Computed values

compound & space group & system & functional & remark & result \\
\hline
GaP & F-43m & Mg on Ga's site at the Ga core of the Lomer edge dislocation, Burgers vector 1/2⟨110⟩, line along ⟨110⟩, glide plane (001), core structure: 5/7 ring, one defect per 15.4 Å of line & HSE06 on r2SCAN geometries & not checked against measurements; includes the potential of a charged line, which depends on the cell; the crystal between the cell's cores is strongly sheared & Fermi level above the bulk VBM at which the defect at the core changes between charge states +1 and -1 0.72 eV \\
SiC (carborundum) & F$\bar{4}$3m & substitutional V on the Si site at the Si core of a Lomer dislocation, Burgers vector 1/2⟨110⟩, line along ⟨110⟩, glide plane (001), core structure: 5/7 ring, one defect per 12.3 Å of line & r²SCAN & not checked against measurements; the crystal between the cell's cores is strongly sheared & Fermi level above the bulk VBM at which the defect at the core changes between charge states +1 and 0 0.68 eV; Fermi level above the bulk VBM at which the defect at the core changes between charge states 0 and -1 1.55 eV; charge transition level ε(+1/0) in the bulk, relative to the VBM 1.07 eV \\